{"formula": "Cr2MgAs2", "sg": "No. 137", "xc": "r2SCAN+rVV10", "gravimetric O2 uptake in the first step [%]": 5.8}